Simulation summary

Zn3In2Ge3N8 (No. 6), As atom occupying a N lattice site (As(N)) (site 2 of 8), 1 of 16 replaced by r2SCAN → unit cell dimension a 5.882 Å, cell length b 3.288 Å, lattice constant c 10.86 Å, average distance from the impurity site to the 4 nearest atoms 2.302 Å, lattice volume change on a per-atom basis 5.520 %
CrRh5 (10-10) (No. 189), 8.0 Å thin film by r2SCAN → surface energy per unit area 2.84 J m-2
Ti2VO6 (Pnnm), (100) surface, 4.7 Å film by PBEsol → DOS near E_F (about ±0.2 eV) 0.537 states/eV per atom, DOS spin polarization near E_F 76.70 %, maximum atom-resolved spin moment 0.482 μ_B
Al6C3N2 (No. 166), In atom occupying an Al lattice site (In(Al)) (next to 1 N), 16.7% In-doped by r2SCAN → unit cell dimension a 3.305 Å, lattice constant c 41.63 Å, mean distance between the dopant and the closest atom 2.105 Å, lattice volume change on a per-atom basis 6.538 %
Hf2Zr3NbN6 (No. 99) by LDA → DOS near E_F (about ±0.4 eV) 0.345 states/eV per atom
CdI2-type vanadium dibromide, sheet, 4L by rVV10 (remark: not the ground state) → ionization energy 4.72 eV
Ag2Te2S (No. 12) by PBEsol → heat of formation 0.03 eV per atom
NiAgAl3 (11-20) (No. 160), 4.2 Å thin film by BEEF-vdW → WF 4.56 eV
Y5Sc3Sb8 (No. 166), neutral Sb vacancy (V(Sb)) (next to 3 Sc and 3 Y), 32-atom supercell, elemental reference states by AM05 (remark: doubtful: it includes the strain energy of another functional's geometry) → formation enthalpy 3.27 eV
InGa4As2Sb3 (No. 8), neutral Sb vacancy (V(Sb)) (next to 4 Ga), 30-atom supercell, elemental reference states by r2SCAN (remark: doubtful: it includes the strain energy of another functional's geometry) → formation enthalpy 3.33 eV
ZnSbI (No. 63), sheet, 2L by TASK → calculated min. direct gap 1.369 eV
Zr5RuFe4 (No. 123) by HSE06 → calculated energy band gap 0.00 eV